Calculated properties

Formula & Space group & Method & Formation energy per atom [eV/atom] & lab value \\
\hline
Na3C2As & R-3m & r2SCAN & -0.3 & - \\
LaPI & C2/m & vdW-DF3-opt2 & -1.4 & - \\
cesium thallium lead oxide (Cs3TlPb4O6) & P2_1/m & HSE06 & -1.1 & - \\
indium(II) sulfide & C2/m & rev-vdW-DF2 & -0.5 & InS (Pnnm): formation enthalpy = -138.1 kJ/mol, or -0.7157 eV/atom (298.15 K) \\